First-principles data

crystal, symmetry, system, method, DOS within ~0.4 eV of EF [states/eV per atom], spin polarization near EF [%], total magnetization of the cell [μB], highest spin moment of any atom [μB]
Zr3Cr2N5, C2/m, "neutral vacancy on the Cr sublattice, 30-atom supercell", DFT (r2SCAN), 0.255, -1.82, 11.66, 2.450